Computed values

formula	symmetry	method	result
monoclinic Y<sub>4</sub>SiSe<sub>2</sub>S	P2/m	r2SCAN	free-carrier plasma frequency 4.1 eV; ⟨v_F²⟩^(1/2) 0.69 ×10⁶ m/s; spin-summed density of states at the Fermi energy 0.33 per eV per atom; λ 0.30; λ<sub>tr</sub> 0.36; median phonon energy weighted by α_tr²F(ω)/ω 16 meV
CaMg2Zn9	R-3m	r2SCAN	plasma frequency along the a axis 5.1 eV; ω<sub>p</sub> (E ∥ c) 5.3 eV